Calculated properties

SrLaAlO4 in I4mm by SevenNet-0 (machine-learned potential) → ΔEf -3.19 eV/atom
NiCu in Fdd2 by GGA-PBE (remark: doubtful: it includes the strain energy of another functional's geometry) → ΔEf 0.07 eV/atom
hexagonal CoRh in P-6m2 by rSCAN (remark: doubtful: it includes the strain energy of another functional's geometry) → ΔEf 0.01 eV/atom
triclinic ordered Sn0.5Si0.125Ge0.375N in P1 by MACE-MPA-0 (machine-learned potential) → ΔEf -0.09 eV/atom
cubic strontium tin oxide by GGA-PBE → ΔEf -2.18 eV/atom
trigonal ordered AlAs0.5P0.5 in P3m1 by LDA → ΔEf -0.52 eV/atom
trigonal SnCuAg2 in P3m1 by SCAN (remark: doubtful: it includes the strain energy of another functional's geometry) → ΔEf 0.20 eV/atom
monoclinic AlLa3O6 in Pm by LAK (remark: doubtful: it includes the strain energy of another functional's geometry) → ΔEf -3.59 eV/atom
Sr2SnTiO6 in Pmm2 by r²SCAN → ΔEf -2.95 eV/atom
rhombohedral NiCo3Zn2O8 in R-3m by PBE+U → ΔEf -1.45 eV/atom
cubic caesium silver bismuth chloride by SevenNet-0 (machine-learned potential) → ΔEf -1.44 eV/atom
hexagonal Sn4Ni6PrSi2 in P6/mmm by GGA-PBE → ΔEf -0.36 eV/atom